## 4H-SiC (space group P63mc), Si on C's site next to interstitial O, 4H polytype, charge -1, spin 1/2, on the hexagonal site of C, about Cs symmetry, nucleus: Si with 1 O at 1.82 Å and 4 Si at 2.15 to 2.24 Å, part of the defect and with the most spin
r²SCAN on HSE06 geometries results
remark: this charge is never the stable one; the isotropic part lacks core polarization
²⁹Si isotropic hyperfine coupling constant: -80.6 MHz
²⁹Si anisotropic HFCC A_aniso (A∥ = A_iso + 2A_aniso): -17.5 MHz